- unpassivated (110) face of rutile-structured TiO2, ordered monolayer of the carboxylic acid C13H23F3O2 (R-COOH → RCOO* + H*, R = 12,12,12-trifluorododecyl, H* on a surface anion), 3.49 molecules/nm², 2 per cell: BEEF-vdW on rev-vdW-DF2 geometries (remark: this kind of calculation missed its lab check; sensitive to the slab's thickness; such changes were mostly too negative) change in work function after coating, taken as the vacuum-level step with band bending neglected -0.52 eV